Calculated properties

Calculations on adsorbed GeH4 on bare Cu(100) (coverage 0.99 per nm², reacted: split into GeH3 (on Cu) and H (on Cu), 1 Ge-H bond opened) with RPBE yield a min. d(Ge–Cu), adsorbate Ge to surface Cu of 2.55 Å.